{"formula": "C4H4TlI3N2", "sg": "P-1, no. 2", "case": "at a pressure of 2 GPa", "xc": "PET-OMat-S+D3(BJ) (machine-learned potential)", "atomic volume [Å^3/atom]": 18}
{"formula": "ordered Cd0.25Hg0.75Te", "sg": "Pmn21, no. 31", "xc": "GAM", "formation energy [eV atom⁻¹]": -0.1}
{"formula": "SBN50", "sg": "P2/m, no. 10", "case": "-2.4% (100) biaxial strain", "xc": "DFT-PBEsol", "atomic volume [Å^3/atom]": 13}
{"formula": "BGaIn3P5", "sg": "R3m, no. 160", "case": "constrained to the In3GaBAs5 lattice", "xc": "DFT-r2SCAN", "mean nearest-neighbour (NN) spacing [Å]": 2.412, "mean first-shell distance ⟨R⟩ for the P site [Å]": 2.520}